Compound, Symmetry, Case, Method, Result, observed
Na2ZnSnS4, Pmn21, -, DFT-HSE06, computed least direct gap 2.69 eV; computed band gap with spin-orbit coupling 2.69 eV; density 2.93 g/cm³; energy above competing phases 23 meV/atom, "Na2ZnSnS4 (tetragonal, I-4): band gap 3.1 eV"
PrAu9Zn3, C2/m, -, DFT-r2SCAN, density 14.94 g/cm³; energy above competing phases 3 meV/atom; states at Fermi level 0.33 per eV per atom, -
Cu2ZnGeTe2S2(100), C2, -, DFT-r2SCAN, ionization energy 4.77 eV, -
BaV2O6(010), C222, "atoms: as cut, against: SiC", DFT-r2SCAN, semilocal ionisation energy 5.32 eV; semilocal electron affinity 2.02 eV, -
Sr4V4O11, Pm, -, DFT-HSE06, volume 12.4 Å³ per atom, -
Y2Si3O9, P63/mcm, -, DFT-r2SCAN, bulk modulus 138 GPa, -
TaRh, Pmma, -, DFT-r2SCAN, mean surface energy of the equilibrium shape 2.39 J/m²; flatness of the equilibrium shape 1.01; elongation of the equilibrium shape 1.05; sphericity of the equilibrium shape 0.95; formation energy of a 5 nm particle -0.174 eV per atom, -
MnFe(100), Pmma, -, DFT-r2SCAN, surface energy 1.82 J/m², -
Bi2InSe4, R-3m, -, r2SCAN+rVV10, shear modulus 13 GPa; Young's modulus 34 GPa, -
Cu2MgIn2S5(010), Cm, -, r2SCAN+rVV10, surface energy 0.71 J/m², -
Gd3AlO6, Cmc21, -, DFT-r2SCAN, density 7.24 g/cm³; energy above competing phases 12 meV/atom; cohesive energy 6.91 eV/atom, -
Cs2Ti5O11, C2/m, "neutral O monovacancy, μ_O at the O-rich limit", r2SCAN+U, formation energy 5.44 eV, -